Simulation summary

PBEsol predicts that the band of the Si-B stretch of BH2 bonded to two Si (mixed with the wag of BH2 bonded to two Si; the higher in wavenumber of 2 such; one mode per cell) at the reacting site after the step BH3(g) + H* → BH2* + H2(g) (at a surface Si atom) on H-terminated Si(001)-(2×1) (2.4 nm² cell) (remark: other bonds also changed, which the equation doesn't show; the product may have lower forms) has a mean length of the stretching bonds of 1.926 Å. r2SCAN+rVV10 predicts that the band of the Mo-F stretch of F bonded to Mo (the lower in wavenumber of 2 such; one mode per cell) at the reacting site after the step O-H* + MoF6 → O-MoF5* + HF on hydroxylated α-Al2O3(0001) surface with 15.3 bridging OH groups per nm² (1.4 nm² cell) (remark: the product may have lower forms) has a mean length of the stretching bonds of 1.891 Å and a Cartesian force constant between the bond's two atoms (along the bond) of 17.9 eV/Å². r2SCAN+rVV10 predicts that the band of the Si-H stretch of SiH2 bonded to N and O (the lower in wavenumber of 2 such; one mode per cell) at the reacting site before the step O-H* + O-SiH2(NEt2)* → (O)2SiH2* + HNEt2 (earlier: SiH2(NEt2)2 binds at O-H and loses NEt2 as HNEt2) on amorphous InGaZnO4 surface model (OH coverage = 6.9 nm⁻²) (1.2 nm² cell) (remark: one small patch, and a learned potential made the glass) has a mean length of the stretching bonds of 1.497 Å and a Cartesian force constant between the bond's two atoms (along the bond) of 14.5 eV/Å². rev-vdW-DF2 gives the band of the C-H stretch of CH3 bonded to N (the higher in wavenumber of 2 such; 2 modes per cell) at the reacting site after the step SiMe3(NMe2) → SiMe3* + NMe2* on pristine Mo(110) (1.1 nm² cell) (remark: the product may have lower forms) a mean length of the stretching bonds of 1.110 Å.